orthorhombic ordered K2Na0.25Li0.75As [Imm2] was studied in PBEsol, where its theoretical smallest direct gap equals 0.339 eV.

Within BEEF-vdW, hexagonal Mo2Zn2C [P63/mmc] is found to have a formation energy of 0.04 eV per atom.